{"formula": "glassy InGaZnO4", "case": "O atom (bonded to 1 Ga and 2 Zn; 3.00 Å from the defect) at interstitial H (charge -1; as a hydroxyl; nearest metals Zn at 2.3 Å, Zn at 2.5 Å, Zn at 2.6 Å, In at 2.7 Å and Ga at 3.3 Å)", "xc": "r²SCAN", "remark": "such values missed their lab check; a learned potential made the glass; it may ionize in a larger cell; metals trap two of the electrons, and in HSE06 such forms are almost never as stable as charge +1", "¹⁷O quadrupolar coupling constant C_Q [MHz]": 5.05, "electric field gradient asymmetry parameter": 0.36}